Calculations on the (01-12) rhombohedral Cu2Cr3TaS8 surface (R-3m, No. 166) (Cu termination above Cr2S4 and, on the other side, CrTaS4 termination above Cu) with r2SCAN yield a mean surface energy of 0.73 J/m² and a mean tensile surface stress averaged over directions of -0.2 N/m.